RPBE predicts that a (0001) slab of ScInO3 in R-3, #148 (14.2 Å thick) has an electron affinity of 2.67 eV.

DFT-PBEsol predicts that Y3BiO4Se2 in Amm2, #38 has a mean electronic relative permittivity of 7.424 and a long-wavelength refractive index (mean over directions) of 2.725.

DFT-PBEsol predicts that a P_Si center (site 4 of 9) in ordered Ge0.4375Si0.5625 in P3m1, #156 (1 out of 27) (remark: doubtful) has a net spin moment of the cell of 0.496 μB and a largest spin moment on one atom of 0.023 μB.

DFT-PBEsol gives Sb substituting for Si in SiO2 in P6322 (8.33% Sb) a lattice constant a of 5.070 Å, a lattice constant c of 8.789 Å, a mean distance from the doped site to its 4 nearest neighbours of 1.985 Å and a change in volume per atom of 2.616 %.

PET-MAD-S 1.6 (machine-learned potential) gives NbVP2 in Imm2, #44 a lowest optical phonon at the zone centre (negative if imaginary) of 196.5 cm⁻¹.

PW91 gives the (110) surface of zinc-blende AlP in F-43m (17.4 Å film) an ionization potential of 5.78 eV.

PBE+D3 predicts that a sheet of CdI2-type MgBr2 (4-layer slab) has an ionization potential of 7.13 eV.

WC predicts that Mo2CuNiAl8 in P4/mmm, #123 has a density of states within about 0.4 eV of the Fermi level of 0.195 states/eV per atom.

HSEsol predicts that Pb5S3SeTe in R3m, #160 has a calculated band gap of 0.66 eV.

DFT-PBEsol gives a neutral H_i center in ordered Ga0.5Al0.5N in P3m1, #156 (36-atom supercell) a net spin moment of the cell of 0.926 μB and a largest spin moment on one atom of 0.227 μB.

HSE06@PBE gives ordered AlAs0.25P0.75 in P-43m, #215 a calculated band gap of 1.97 eV.

revPBE gives a (001) slab of orthorhombic NiGe in Pnma, #62 (11.5 Å thick) a work function of 4.24 eV.

MACE-MPA-0 (machine-learned potential) gives a neutral Cu_i center in GeSi5C6 in P3m1, #156 (48-atom supercell, elemental reference states) a defect formation energy of 4.83 eV.

DFT-PBE predicts that a Ta_W center (site 3 of 3) in ordered W0.75Mo0.25O3 in P4, #75 (1 out of 6) has a lattice constant a of 5.377 Å, a lattice constant c of 8.026 Å, a mean distance from the doped site to its 5 nearest neighbours of 1.941 Å and a change in volume per atom of 2.285 %.

DFT-r2SCAN gives a (001) slab of epsilon-FeSi-type NiSi (11.2 Å thick) a density of states within about 0.2 eV of the Fermi level of 0.313 states/eV per atom.

DFT (LDA) gives a sheet of ordered WSe0.5Te1.5 in C2/m, #12 (2-layer slab) an ionization potential of 5.10 eV.